DFT results

- InGaSTe (P-3m1): rVV10 incompressibility 28 GPa